First-principles data

crystal	case	method	remark	magnitude of the vacuum potential step across the slab [eV]
freestanding (011)-oriented antipolar Pbca Hf0.5Zr0.5O2 thin film with a thickness of 8 cation layers	10.0 x 5.2 x 5.1 Å reference cell for hkl, interleaved Hf and Zr planes, top and bottom surfaces each with 6 H2O adsorbed per 73 Å² cell	PBEsol on r2SCAN+rVV10 geometries	not checked against measurements; some molecules are loosely bound and turn easily; sensitive to the arrangement of H	0.14
a free-standing (110) film of 6 cation layers cut from tetragonal (P42/nmc) ZrO2	indexed on a 3.6 × 3.6 × 5.2 Å cell, with 1 HCl taken up on each face per 26 Å² cell	LDA on r2SCAN+rVV10 geometries	not checked against measurements; it may have no barrier to the lower form; sensitive to the arrangement of H; only metastable	0.12